{"formula": "Cd₂Au₃AsO₆", "sg": "C2/m, #12", "xc": "MACE-MPA-0 (machine-learned potential)", "bulk modulus [GPa]": 106}
{"formula": "Ru₃Ge", "sg": "Pm3̄m, #221", "xc": "PBEsol", "magnetization M [Bohr magnetons per atom]": 0.14}